{"compound": "amorphous InGaZnO4 of low density (5.24 g/cm³)", "system": "Ga atom (bonded to 4 O; 2.76 Å from the defect) at interstitial H (charge -1; as H on metal; nearest metals In at 1.8 Å, In at 1.9 Å, Zn at 2.6 Å, Ga at 2.8 Å and In at 3.4 Å)", "method": "r2SCAN", "remark": "not checked against measurements; a learned potential made the glass; usually not the lowest form at this charge; includes a lasting rearrangement of the glass; without the cell's charged background, about 0.2 eV higher per unit of positive charge; with the core hole its sign may differ", "Ga 1s binding energy shift without final-state effects, relative to the Ga average in the defect-free film [eV]": -0.22, "ΔEB(Ga 1s, initial state) with respect to the same site in the defect-free cell [eV]": -0.18}
{"compound": "amorphous-phase Ga2O3", "system": "Ga atom (bonded to 4 O; 3.29 Å from the defect) at interstitial H (charge -1; as a hydroxyl; nearest metals Ga at 2.2 Å, Ga at 2.7 Å, Ga at 3.0 Å, Ga at 3.2 Å and Ga at 3.3 Å)", "method": "r2SCAN", "remark": "not checked against measurements; a learned potential made the glass; metals trap two of the electrons, and in HSE06 such forms are almost never as stable as charge +1; includes a lasting rearrangement of the glass; without the cell's charged background, about 0.2 eV higher per unit of positive charge; with the core hole its sign may differ", "Ga 1s binding energy shift without final-state effects, relative to the Ga average in the defect-free film [eV]": 0.10, "ΔEB(Ga 1s, initial state) with respect to the same site in the defect-free cell [eV]": 0.14}